Simulation summary

rock-salt BrK (Fm-3m, cubic) by r2SCAN+rVV10 -> density 2.83 g cm⁻³, cohesive energy per atom 3.18 eV per atom [experiment: density 2.75 g/cm³ (cubic, specific gravity), cohesive energy 3.05 eV per atom]
Cs3LiPb4 (Pmn2_1, orthorhombic) by DFT-r2SCAN -> density 5.16 g cm⁻³, cohesive energy per atom 2.18 eV per atom
LuMg3N3 (P6_3/mmc, hexagonal) by DFT-r2SCAN -> density 5.41 g cm⁻³, energy above the convex hull of competing phases 61 meV/atom, cohesive energy per atom 4.59 eV per atom
spinel Al2HgS4 by DFT-r2SCAN -> density 4.63 g cm⁻³, energy above the convex hull of competing phases 19 meV/atom, cohesive energy per atom 3.75 eV per atom [experiment: density 4.68 g/cm³ (spinel, metastable high-pressure phase, X-ray density)]
HoOBr (P4/ncc) by r2SCAN+rVV10 -> density 6.73 g cm⁻³, energy above the convex hull of competing phases 17 meV/atom
Na4MoO5 (C2/c) by DFT-PBE -> density 3.37 g cm⁻³, energy above the convex hull of competing phases -61 meV/atom, cohesive energy per atom 4.50 eV per atom
NaBeAs (I41md), no spin by DFT-r2SCAN -> density 3.32 g cm⁻³, cohesive energy per atom 2.95 eV per atom, total DOS at the Fermi energy 0.15 per eV per atom [experiment: NaBeAs (Ni2In type, P63/mmc): density 3.16 g/cm³ (directly measured density)]
Tm2Si2O7 (C2/m) by DFT-r2SCAN -> density 6.08 g cm⁻³, energy above the convex hull of competing phases -27 meV/atom [experiment: density 5.82 g/cm³ (type C (monoclinic), powder, 293 K, pycnometer)]
IrO4V (Cc, monoclinic) by DFT-r2SCAN -> density 8.19 g cm⁻³, energy above the convex hull of competing phases 30 meV/atom, cohesive energy per atom 5.63 eV per atom
Ba2Ir (P-3m1, trigonal) by r2SCAN+rVV10 -> density 6.10 g cm⁻³, cohesive energy per atom 4.10 eV per atom, total DOS at the Fermi energy 0.739 per eV per atom
Si2Ti (I4_1/amd, tetragonal) by DFT-PBE -> density 4.02 g cm⁻³, energy above the convex hull of competing phases -49 meV/atom, cohesive energy per atom 5.36 eV per atom, total DOS at the Fermi energy 0.30 per eV per atom [experiment: Si2Ti (C54, Fddd): density 4.04 g/cm³]
Al4B2O9 (P-3c1, trigonal) by DFT-r2SCAN -> density 3.39 g cm⁻³, energy above the convex hull of competing phases 111 meV/atom, cohesive energy per atom 6.46 eV per atom
CuRb2S4Ta (C2, monoclinic) by r2SCAN+rVV10 -> density 4.12 g cm⁻³, energy above the convex hull of competing phases -11 meV/atom, cohesive energy per atom 4.57 eV per atom
AgCdNaSe2 (P3m1, trigonal) by DFT-r2SCAN -> density 5.51 g cm⁻³, energy above the convex hull of competing phases 15 meV/atom, cohesive energy per atom 2.75 eV per atom
MoNNb (P4/nmm, tetragonal) by DFT-r2SCAN -> density 9.05 g cm⁻³, energy above the convex hull of competing phases -5 meV/atom, cohesive energy per atom 6.51 eV per atom, total DOS at the Fermi energy 0.27 per eV per atom
Fe2NaO3 (P-1, triclinic) by DFT-r2SCAN -> density 4.91 g cm⁻³, energy above the convex hull of competing phases 61 meV/atom, cohesive energy per atom 4.77 eV per atom
Rb2AgFeF6 (Fm-3m) by r2SCAN+U -> density 4.58 g cm⁻³, energy above the convex hull of competing phases -16 meV/atom
AlRb6Sb3 (P2_1/m, monoclinic) by r2SCAN+rVV10 -> density 3.79 g cm⁻³, energy above the convex hull of competing phases -37 meV/atom, cohesive energy per atom 2.28 eV per atom
Cd2Cl2CuO2 (I4/mmm, tetragonal) by r2SCAN+rVV10 -> density 6.22 g cm⁻³, energy above the convex hull of competing phases 152 meV/atom, cohesive energy per atom 3.22 eV per atom
BiF4Tl (P2_1, monoclinic) by DFT-r2SCAN -> density 8.35 g cm⁻³, energy above the convex hull of competing phases 11 meV/atom, cohesive energy per atom 3.70 eV per atom
BaO6Ta2 (Fm-3m, cubic) by DFT-r2SCAN -> density 7.78 g cm⁻³, energy above the convex hull of competing phases 76 meV/atom [experiment: BaO6Ta2 (hexagonal, P6/mmm): density 7.65 g/cm³ (experimental density)]
CoCrF6 (P-1, triclinic) by r2SCAN+U -> density 4.03 g cm⁻³, energy above the convex hull of competing phases -1 meV/atom
Ba3S7SnTh (P6_3, hexagonal) by DFT-r2SCAN -> density 4.27 g cm⁻³, energy above the convex hull of competing phases 79 meV/atom, cohesive energy per atom 4.91 eV per atom
Cl5CsFe2O (C2/m, monoclinic) by r2SCAN+U+rVV10 -> density 2.71 g cm⁻³, energy above the convex hull of competing phases 64 meV/atom
Sc4Si3Y (Cmcm, orthorhombic) by DFT-PBE -> density 3.56 g cm⁻³, energy above the convex hull of competing phases 4 meV/atom, cohesive energy per atom 5.05 eV per atom, total DOS at the Fermi energy 0.71 per eV per atom
NaSe4Tl3 (P4/mcc, tetragonal) by DFT-r2SCAN -> density 7.09 g cm⁻³, energy above the convex hull of competing phases 13 meV/atom, cohesive energy per atom 2.70 eV per atom
L12 Rh3Sc by DFT-r2SCAN -> density 9.93 g cm⁻³, cohesive energy per atom 5.73 eV per atom, total DOS at the Fermi energy 0.87 per eV per atom
K2Ca(OH)2Se·6H2O (P4mm, tetragonal) by r2SCAN+rVV10 -> density 2.28 g cm⁻³, energy above the convex hull of competing phases 31 meV/atom, cohesive energy per atom 3.66 eV per atom
Rh2SbTe2 (P63/mmc) by r2SCAN+rVV10 -> density 8.76 g cm⁻³, energy above the convex hull of competing phases 43 meV/atom, cohesive energy per atom 4.35 eV per atom, total DOS at the Fermi energy 0.40 per eV per atom
F3Mn (R-3c, rhombohedral) by DFT-r2SCAN -> density 3.43 g cm⁻³, energy above the convex hull of competing phases -83 meV/atom, cohesive energy per atom 4.31 eV per atom, total DOS at the Fermi energy 0.06 per eV per atom [experiment: F3Mn (C2/c): cohesive energy 4.12 eV per atom (heats of formation); F3Mn (triclinic, distorted rhombohedral, P-1): density 3.66 g/cm³ (powder, X-ray diffraction)]
CoLi3O4 (P2/c, monoclinic) by r2SCAN+U+rVV10 -> density 3.75 g cm⁻³, energy above the convex hull of competing phases 76 meV/atom
CoF6K3 (I4/m, tetragonal) by r2SCAN+U -> density 2.98 g cm⁻³, energy above the convex hull of competing phases 6 meV/atom [experiment: CoF6K3 (cubic, Fm-3m): density 3.11 g/cm³]